Computed values

| crystal | system | method | remark | E_ads − E_ads(clean surface), positive if weaker [eV] |
|---|---|---|---|---|
| CH3CH2I(ads) on PhEt/Ru(0001) (PhEt coverage 1.3 nm⁻²) | 1.59 nm² cell, PhEt: ethylbenzene | RPBE//rev-vdW-DF2 | the same calculation in rev-vdW-DF2 missed its lab check on clean surfaces; the clean surface's cell may differ in width | 0.36 |
| MoO2I2 adsorbed on Mo(321) with an B precoverage of 16.2 nm⁻² | slab area 1.11 × 10⁻¹⁴ cm² per cell | r2SCAN+rVV10//rev-vdW-DF2 | the same calculation in rev-vdW-DF2 missed its lab check on clean surfaces; it may split as it lands; the search may have missed a lower arrangement of the layer; the clean surface was searched harder than the layer | 3.91 |